{"formula": "single Cr adatom on free-standing monolayer h-BN with one B monovacancy under 6% biaxial tensile strain", "xc": "HSE06+rVV10 on r2SCAN+rVV10 geometries", "remark": "the same calculation in r2SCAN+rVV10 missed its lab check", "maximum binding energy over all sites, relative to the free atom (positive = bound) [eV]": 9.18, "transition-state energy for penetration relative to the free atom [eV]": -8.84, "energy relative to an adatom on the pristine sheet at its deepest site [eV]": -8.95, "E_TS for penetration vs. adatom on the pristine sheet [eV]": -8.61}
{"formula": "one Li atom on a free-standing trigonal-prismatic (1H) MoSe2 monolayer lacking one Se atom in the upper face and the Se atom directly beneath it", "xc": "HSE06+rVV10 on r2SCAN+rVV10 geometries", "remark": "the same calculation in r2SCAN+rVV10 missed its lab check", "maximum binding energy over all sites, relative to the free atom (positive = bound) [eV]": 2.60, "transition-state energy for penetration relative to the free atom [eV]": 0.89, "energy relative to an adatom on the pristine sheet at its deepest site [eV]": -0.97, "E_TS for penetration vs. adatom on the pristine sheet [eV]": 2.52}
{"formula": "one Au atom on a free-standing trigonal-prismatic (1H) MoSe2 monolayer lacking one Se atom in the upper face and the Se atom directly beneath it", "xc": "r2SCAN+rVV10", "remark": "this method missed its lab check", "maximum binding energy over all sites, relative to the free atom (positive = bound) [eV]": 3.14, "transition-state energy for penetration relative to the free atom [eV]": -0.89, "formation energy at the most stable site, referenced to bulk Au [eV]": 0.67, "relative energy of the pass-through transition state (zero: Au atom in its bulk) [eV]": 2.92, "energy relative to an adatom on the pristine sheet at its deepest site [eV]": -2.11, "E_TS for penetration vs. adatom on the pristine sheet [eV]": 0.14}
{"formula": "one Li atom on a free-standing trigonal-prismatic (1H) WS2 monolayer lacking one S atom in the upper face and the S atom directly beneath it", "xc": "HSE06+rVV10 on r2SCAN+rVV10 geometries", "remark": "the same calculation in r2SCAN+rVV10 missed its lab check", "maximum binding energy over all sites, relative to the free atom (positive = bound) [eV]": 2.45, "energy relative to an adatom on the pristine sheet at its deepest site [eV]": -1.03}
{"formula": "Cr adatom on free-standing O-doped 1H-MoS2 monolayer (one upper-face S replaced by O)", "xc": "rev-vdW-DF2 on r2SCAN+rVV10 geometries", "remark": "the same calculation in r2SCAN+rVV10 missed its lab check", "maximum binding energy over all sites, relative to the free atom (positive = bound) [eV]": 1.63, "energy relative to an adatom on the pristine sheet at its deepest site [eV]": -0.24}
{"formula": "single Mn adatom on a free-standing pristine 1T-PtSe2 monolayer", "xc": "RPBE on r2SCAN+rVV10 geometries", "remark": "the same calculation in r2SCAN+rVV10 missed its lab check; may not be converged", "maximum binding energy over all sites, relative to the free atom (positive = bound) [eV]": 2.05, "transition-state energy for penetration relative to the free atom [eV]": -0.67}
{"formula": "Y single atom on defective free-standing 1H-MoS2 monolayer with a seven-atom vacancy (1 Mo + its 6 S neighbours)", "xc": "rev-vdW-DF2 on r2SCAN+rVV10 geometries", "remark": "the same calculation in r2SCAN+rVV10 missed its lab check; the empty opening is metastable", "maximum binding energy over all sites, relative to the free atom (positive = bound) [eV]": 7.82, "transition-state energy for penetration relative to the free atom [eV]": -7.28, "energy relative to an adatom on the pristine sheet at its deepest site [eV]": -5.29, "E_TS for penetration vs. adatom on the pristine sheet [eV]": -4.75}
{"formula": "K adatom on free-standing 1L 1H-TaS2 with one V_Ta point defect", "xc": "RPBE on rev-vdW-DF2 geometries", "remark": "the same calculation in r2SCAN+rVV10 missed its lab check", "maximum binding energy over all sites, relative to the free atom (positive = bound) [eV]": 3.18, "transition-state energy for penetration relative to the free atom [eV]": -0.58, "energy relative to an adatom on the pristine sheet at its deepest site [eV]": -0.18, "E_TS for penetration vs. adatom on the pristine sheet [eV]": 2.42}
{"formula": "one W atom on free-standing graphene with a Stone-Wales defect", "xc": "r2SCAN+rVV10", "remark": "this method missed its lab check", "maximum binding energy over all sites, relative to the free atom (positive = bound) [eV]": 3.20, "transition-state energy for penetration relative to the free atom [eV]": -0.17, "formation energy at the most stable site, referenced to bulk W [eV]": 5.16, "relative energy of the pass-through transition state (zero: W atom in its bulk) [eV]": 8.19, "energy relative to an adatom on the pristine sheet at its deepest site [eV]": -2.61, "E_TS for penetration vs. adatom on the pristine sheet [eV]": 0.42}
{"formula": "one Cd atom on free-standing pristine monolayer 1H-MoTe2", "xc": "HSE06+rVV10 on r2SCAN+rVV10 geometries", "remark": "the same calculation in r2SCAN+rVV10 missed its lab check", "maximum binding energy over all sites, relative to the free atom (positive = bound) [eV]": 0.28, "transition-state energy for penetration relative to the free atom [eV]": 2.78}
{"formula": "Cu", "sg": "Fm-3m", "case": "substitutional Al-Mn pair (both on Cu sites), cell with 108 lattice sites, actual separation 4.40 Å, nominal site separation 4.37 Å, 2 mutual host neighbours", "xc": "PBEsol on rescaled r2SCAN geometries", "remark": "the same calculation in r2SCAN missed its lab check on indium's pairs in Cu and Ag", "binding energy (positive for attraction) [eV]": 0.011}
{"formula": "K adatom on porous free-standing graphene lacking one six-atom ring, with 6 in-plane N atoms taking the place of the rim atoms", "xc": "HSE06+rVV10 on r2SCAN+rVV10 geometries", "remark": "the same calculation in r2SCAN+rVV10 missed its lab check", "maximum binding energy over all sites, relative to the free atom (positive = bound) [eV]": 4.70, "energy relative to an adatom on the pristine sheet at its deepest site [eV]": -3.36}
{"formula": "single Ta atom on freestanding pristine monolayer 1H-TaS2", "xc": "RPBE on rev-vdW-DF2 geometries", "remark": "the same calculation in r2SCAN+rVV10 missed its lab check", "maximum binding energy over all sites, relative to the free atom (positive = bound) [eV]": 6.38, "transition-state energy for penetration relative to the free atom [eV]": -3.68}
{"formula": "one Re atom on free-standing monolayer h-BN with a divacancy", "xc": "r2SCAN+rVV10", "remark": "this method missed its lab check; a second code binds it more weakly", "maximum binding energy over all sites, relative to the free atom (positive = bound) [eV]": 8.73, "transition-state energy for penetration relative to the free atom [eV]": -7.83}
{"formula": "single W atom on freestanding pristine monolayer 1H-WSe2", "xc": "RPBE on r2SCAN+rVV10 geometries", "remark": "the same calculation in r2SCAN+rVV10 missed its lab check; a lower state that displaces an atom of the sheet isn't counted", "maximum binding energy over all sites, relative to the free atom (positive = bound) [eV]": 1.65}
{"formula": "Sn adatom on a free-standing 1T-PtSe2 monolayer with a nearest-neighbour Se divacancy across the layer, one vacancy in the top and one in the bottom face", "xc": "rev-vdW-DF2 on r2SCAN+rVV10 geometries", "remark": "the same calculation in r2SCAN+rVV10 missed its lab check; may not be converged", "maximum binding energy over all sites, relative to the free atom (positive = bound) [eV]": 4.18, "transition-state energy for penetration relative to the free atom [eV]": -2.78, "energy relative to an adatom on the pristine sheet at its deepest site [eV]": -2.48, "E_TS for penetration vs. adatom on the pristine sheet [eV]": -1.07}
{"formula": "one Sn atom on a free-standing trigonal-prismatic (1H) MoTe2 monolayer lacking one Te atom in the upper face and the Te atom directly beneath it", "xc": "RPBE on r2SCAN+rVV10 geometries", "remark": "the same calculation in r2SCAN+rVV10 missed its lab check", "maximum binding energy over all sites, relative to the free atom (positive = bound) [eV]": 2.27, "transition-state energy for penetration relative to the free atom [eV]": -1.66, "energy relative to an adatom on the pristine sheet at its deepest site [eV]": -1.57, "E_TS for penetration vs. adatom on the pristine sheet [eV]": -0.96}
{"formula": "lone Cu atom on substrate-free pristine single-layer graphene", "xc": "RPBE on r2SCAN+rVV10 geometries", "remark": "the same calculation in r2SCAN+rVV10 missed its lab check", "maximum binding energy over all sites, relative to the free atom (positive = bound) [eV]": -0.10, "transition-state energy for penetration relative to the free atom [eV]": 8.21}
{"formula": "Al", "sg": "Fm-3m", "case": "B-O interstitial pair, 108 atoms in the defect-free supercell", "xc": "PBEsol on rescaled r2SCAN geometries", "remark": "not checked against measurements; takes r2SCAN's k-mesh correction, which is too large for this functional", "binding energy of the lowest-energy configuration found (positive = attractive) [eV]": 0.148}
{"formula": "single Na adatom on a free-standing pristine 1T-PtS2 monolayer", "xc": "r2SCAN+rVV10", "remark": "this method missed its lab check", "maximum binding energy over all sites, relative to the free atom (positive = bound) [eV]": 1.91, "transition-state energy for penetration relative to the free atom [eV]": 2.98, "formation energy at the most stable site, referenced to bulk Na [eV]": -0.77, "relative energy of the pass-through transition state (zero: Na atom in its bulk) [eV]": 4.11}
{"formula": "single Ti adatom on free-standing monolayer h-BN with one B monovacancy under 2% biaxial tensile strain", "xc": "r2SCAN+rVV10", "remark": "this method missed its lab check", "maximum binding energy over all sites, relative to the free atom (positive = bound) [eV]": 11.56, "transition-state energy for penetration relative to the free atom [eV]": -10.52, "formation energy at the most stable site, referenced to bulk Ti [eV]": -6.69, "relative energy of the pass-through transition state (zero: Ti atom in its bulk) [eV]": -5.65, "energy relative to an adatom on the pristine sheet at its deepest site [eV]": -10.63, "E_TS for penetration vs. adatom on the pristine sheet [eV]": -9.59}
{"formula": "isolated Al atom on free-standing monolayer h-BN with a tetravacancy (one N and its 3 neighbours removed) whose 6 rim sites are occupied by O", "xc": "r2SCAN+rVV10", "remark": "this method missed its lab check", "maximum binding energy over all sites, relative to the free atom (positive = bound) [eV]": 0.43, "transition-state energy for penetration relative to the free atom [eV]": 0.15, "formation energy at the most stable site, referenced to bulk Al [eV]": 3.31, "relative energy of the pass-through transition state (zero: Al atom in its bulk) [eV]": 3.88, "energy relative to an adatom on the pristine sheet at its deepest site [eV]": -0.13, "E_TS for penetration vs. adatom on the pristine sheet [eV]": 0.45}
{"formula": "single Mg adatom on a free-standing pristine 1T-HfSe2 monolayer", "xc": "r2SCAN+rVV10", "remark": "this method missed its lab check; may not be converged", "maximum binding energy over all sites, relative to the free atom (positive = bound) [eV]": 1.30, "transition-state energy for penetration relative to the free atom [eV]": 1.92, "formation energy at the most stable site, referenced to bulk Mg [eV]": 0.51, "relative energy of the pass-through transition state (zero: Mg atom in its bulk) [eV]": 3.73}
{"formula": "single Pb atom on freestanding pristine monolayer 1H-TaS2", "xc": "rev-vdW-DF2", "remark": "the same calculation in r2SCAN+rVV10 missed its lab check", "maximum binding energy over all sites, relative to the free atom (positive = bound) [eV]": 3.78, "transition-state energy for penetration relative to the free atom [eV]": 2.62, "formation energy at the most stable site, referenced to bulk Pb [eV]": -0.63, "relative energy of the pass-through transition state (zero: Pb atom in its bulk) [eV]": 5.77}